{"compound": "Al7BN8", "space_group": "Cm", "system": "Sr on B's site, an ordered alloy", "method": "DD-RSH-CAM", "nearest-neighbour Sr–N distance, charge state -1 [angstrom]": 2.35, "off-center distance of the Sr dopant, charge state -1 [angstrom]": 0.13}